Computed values

According to HSE06, a Mnᵢ center in ordered Mg₀.₁₂₅Zn₀.₈₇₅Se (F4̄3m, No. 216) (chemically ordered alloy) has a nearest-neighbor Mn-Se distance (charge state +2) of 2.49 Å and a nearest-neighbor Mn-Se distance (charge state +1) of 2.43 Å.

According to DD-RSH-CAM, a Mn_Mo center in 2H-MoSe₂ has a nearest-neighbor Mn-Se distance (charge state -3) of 2.60 Å and an off-center distance of the Mn dopant, charge state -3 of 0.08 Å.